r²SCAN run on cubic As3Sc4 (I-43d) finished: shear modulus μ = 48 GPa, elastic modulus (E) = 123 GPa
r²SCAN run on Zr16C8Te7I (P-6m2) finished: shear modulus μ = 90 GPa, elastic modulus (E) = 221 GPa
r²SCAN run on rhombohedral F6SnSr (R-3) finished: shear modulus μ = 25 GPa, elastic modulus (E) = 65 GPa
r²SCAN run on Cr4AlB5 (Cmcm) finished: shear modulus μ = 197 GPa, elastic modulus (E) = 454 GPa
r²SCAN run on tetragonal Nd11S8Se8 (P-4) finished: shear modulus μ = 33 GPa, elastic modulus (E) = 86 GPa
LDA run on tetragonal Pd2ScSn2Ti (P-4m2) finished: shear modulus μ = 39 GPa, elastic modulus (E) = 106 GPa
r²SCAN run on triclinic Al4CrGa2O24SiV4 (P1) finished: shear modulus μ = 55 GPa, elastic modulus (E) = 141 GPa
r²SCAN run on trigonal Ge3Rh5 (P-3m1) finished: shear modulus μ = 44 GPa, elastic modulus (E) = 122 GPa